1. LiLaBi2 in P4/nmm, No. 129: r²SCAN a-axis lattice constant 4.508 angstrom, unit cell dimension c 11.30 angstrom, ρ 8.154 g cm⁻³, mean nearest-neighbor separation 3.083 angstrom, shortest Li–neighbor distance in the first coordination shell 2.881 angstrom, maximum distance from Li to its first-shell neighbors 3.699 angstrom
2. Y3In2Ga3 in P-6m2, No. 187: GGA-PBE V/N 25.5 Å³/atom
3. Cs2Pb2Br3I3 in Pmmm, No. 47: PET-OMat-S (machine-learned potential) Hill-averaged shear modulus GH 7.08 GPa, VRH Young's modulus 18.64 GPa
4. Sc2InAlN4 in R-3m, No. 166, uniaxial strain ∥ [0001]: +1%: GGA-PBEsol static k value 37.7